Computed values

Formula & Space group & System & Method & Remark & Result \\
\hline
silicon carbide (SiC) & F$\bar{4}$3m & P_Si at the ISF on the (111) plane, q = +1, with respect to the same defect in the bulk on the polar fault's low-energy side & HSE06 on r2SCAN geometries (VASP) & not checked against measurements; uncertain by about 0.01 eV from the potential step across the fault & site energy (0.3 Å from the fault's middle towards the cation face, in hexagonal stacking) 0.163 eV; site energy (2.2 Å from the fault's middle towards the anion face, in hexagonal stacking) 0.267 eV; site energy (2.8 Å from the fault's middle towards the cation face, in cubic stacking) 0.020 eV \\
TaPd intermetallic & P4/nmm & r²SCAN geometry & LAK + Boltzmann transport with a constant relaxation time & the same calculation in r2SCAN missed its lab check on Hall coefficients for a constant mean free path; a component's sign depends on the scattering that is assumed; so anisotropic that a polycrystal's value can lie far from the mean & ordinary weak-field Hall coefficient at 295 K (negative if electron-like) (field along a) 1.54 ×10⁻¹⁰ m³/C; ordinary weak-field Hall coefficient at 295 K (negative if electron-like) (field along c) 0.321 ×10⁻¹⁰ m³/C; ordinary weak-field Hall coefficient at 295 K (negative if electron-like) (averaged over directions) 1.13 ×10⁻¹⁰ m³/C \\
bare W(110) surface & - & (cyclopentadienyl)tris(dimethylamido)hafnium adsorbed on a full inhibitor layer of butylphosphonic acid (bound by BuPO3H2 → PC4H10O3* + ½ H2; 5.4 per nm²), 1.48 nm² surface unit cell, gas-phase pressure of 10 Pa & transition-state theory on optB88-vdW//r2SCAN+rVV10 & not checked against measurements; with estimated vibrations & log10 of the equilibrium fractional coverage by the intact molecule, ignoring reactions (250 °C) -7.4 \\
Fe(CO)$_5$ on the bare copper (111) surface & - & coverage 1.14 per nm², reacted: split into FeC4O4 (on Cu) and CO (on Cu), 1 Fe-C bond opened & vdW-DF2 & the same calculation in r2SCAN+rVV10 missed its lab check; other products may be lower & reactive adsorption energy from the gas (negative if exothermic) -0.35 eV \\
gaseous HOPO2OH & - & - & ωB97M-V//ωB97X-D3(BJ) & not checked against measurements & adiabatic ionization energy 10.57 eV \\
aqueous-phase reaction Ti(H$_3$SiO$_4$)(OH)$_3$(H$_2$O)$_2$ → TiO(H$_3$SiO$_4$)(OH)$_2$⁻ + 2 H$_2$O + H⁺ & - & ligand, in any protonation state: silicate & DLPNO-CCSD(T)/CBS//B3LYP-D4 plus ωB97M-V/SMD solvation with no outer waters and a literature proton hydration energy & the same calculation in ωB97M-V/SMD missed its lab check; the method's mean absolute error on like measurements is 4.4 log units & pKa at 25 °C -0.5 \\
a-SiO$_2$ with 4.1 Si-CH$_3$ groups/nm² & - & etch step (*O)2Si(CH3)2 + HF(g) + HF(g) → (*O)SiF(CH3)2 + *OH + HF(g) (HF breaking the Si-O back bond, with a second HF as the proton's relay), fourfold-coordinated Si, initially 1.64/1.65 Å from its O neighbors and 1.84/1.85 Å from its C neighbors, 1.65 Å bond dissociates, 1.45 nm² simulation cell & HSE06-D3(BJ)//r2SCAN+rVV10 & one patch of a glass that a learned potential made; one site of one small amorphous model & theoretical gap of the thin slab with its surface states (before the step) 6.96 eV; highest occupied level of the slab (before the step, relative to vacuum) -7.94 eV; lowest unoccupied level of the slab (before the step, relative to vacuum) -0.98 eV \\
palladium silicide (Pd$_2$Si) & P$\bar{6}$2m & (10$\bar{1}$1) slab, outer planes as cut: Pd/Pd/Pd/Si at depths of 0.0/0.3/0.8/1.0 Å & rev-vdW-DF2 & not checked against measurements & surface energy (at mid-range chemical potentials) 1.75 J/m²; surface energy (Si-poor limit) 1.69 J/m²; surface energy (Si-rich limit) 1.81 J/m² \\
polar orthorhombic (Pca21) ZrO2 with Ti on 6.25% of the cation sites & - & (001) film at +3% biaxial strain, one quasi-random Zr30Ti2O64 cell, uniform polarization reversal with oxygen crossing the cation planes, through Pbcm & HSE06 on r2SCAN+rVV10 geometries & - & theoretical band gap (at the transition state) 4.23 eV \\
the reaction CH3NC* → CH2NC* + H* on Ru(0001) & - & - & RPBE//rev-vdW-DF2 & not checked against measurements & reaction energy (each species adsorbed separately) 0.08 eV \\
calcium platinum antimonide (CaPtSb) & Pnma & r2SCAN-relaxed structure, b < a < c & LAK + Boltzmann transport with a constant relaxation time & the same calculation in r2SCAN missed its lab check on Hall coefficients for a constant mean free path; a component's sign depends on the scattering that is assumed; so anisotropic that a polycrystal's value can lie far from the mean & ordinary weak-field Hall coefficient at 295 K (negative if electron-like) (field along a) 8.30 ×10⁻¹⁰ m³/C; ordinary weak-field Hall coefficient at 295 K (negative if electron-like) (field along b) 0.869 ×10⁻¹⁰ m³/C; ordinary weak-field Hall coefficient at 295 K (negative if electron-like) (field along c) 4.58 ×10⁻¹⁰ m³/C; ordinary weak-field Hall coefficient at 295 K (negative if electron-like) (averaged over directions) 4.58 ×10⁻¹⁰ m³/C \\
a-In-Ga-O (cation ratio In:Ga = 2:1) & - & O atom (of a hydroxyl; neighbours Ga at 1.95 Å (which has 5 O), Ga at 2.03 Å (6 O), In at 2.32 Å (5 O); H at 0.994 Å; 0.99 Å from the defect) at interstitial H (charge +1; as a hydroxyl; nearest metals Ga at 2.5 Å, Ga at 2.6 Å, Ga at 2.6 Å, In at 2.8 Å and In at 2.9 Å) & LAK ΔSCF on r2SCAN geometries & a learned potential made the glass; without the cell's charged background, about 0.2 eV higher per unit of positive charge & core-level O 1s binding-energy shift (relative to its element's mean in the defect-free film) 2.20 eV \\
Cl_ad on free-standing ML GaS & - & - & r2SCAN+rVV10 & not checked against measurements & binding energy of the free neutral atom to the sheet (positive if bound) 1.26 eV \\
BPSG with an atomic ratio B:P:Si = 3:2:14 (modeled as Si$_{28}$B$_6$P$_4$O$_{75}$) & - & one HF molecule, at the limiting constriction of one cell, ringed by 5 Si, 1 B, 1 P and 7 O atoms, centre 2.23 Å from the nearest atom of the unperturbed matrix, nearest contact H–O at 1.66 Å & r2SCAN+rVV10 & the glass is a bond-switching model; for the intact gas, which may also react with the glass & length of the hop over the barrier 3.9 Å; largest net move of an atom of the glass in the hop over the barrier 0.3 Å; barrier of that single hop from its shallower side (at coarser settings) 0.03 eV; barrier of that single hop from its deeper side (at coarser settings) 0.16 eV \\
an isolated pair of neutral V and Cr atoms & - & lowest electronic state found, head-on collision, by centre-of-mass energy & scalar-relativistic r2SCAN & not checked against measurements; r2SCAN's free V atom has a configuration that isn't the lowest in CCSD(T) & distance of closest approach (at 1 eV) 1.438 Å; distance of closest approach (at 3 eV) 1.352 Å; distance of closest approach (at 10 eV) 1.229 Å; distance of closest approach (at 30 eV) 1.076 Å; distance of closest approach (at 100 eV) 0.872 Å \\
one H atom replacing O in a Mo(110)/m-HfO$_2$(010)/Mo(110) heterostructure enriched in O by 5.6 atoms/nm² & - & 1.8 Å from the outermost electrode layer at interface 1, site with 2 Hf + 1 Mo nearest neighbours, areal density 9.4×10¹³ cm⁻² & DFT (r2SCAN) & one site in one model; not checked against measurements & formation energy at the electrode's Fermi level (against H2 molecules and O2 molecules) 4.18 eV \\